MgSn5 [P-62m, no. 189], +1.5% uniaxial strain along [0001] / PBEsol (remark: doubtful: the k-mesh, or the interpolation on it, may be too coarse) / shortest Sn nearest-neighbour distance: 3.212 Å